At the DFT-r2SCAN level, Al$_{4}$Ga$_{2}$S$_{9}$ in Cmc2$_{1}$ shows a theoretical bandgap energy of 3.17 eV.

According to DFT-HSE06, Ba$_{2}$SbO$_{6}$As in Cc has a theoretical bandgap energy of 3.68 eV.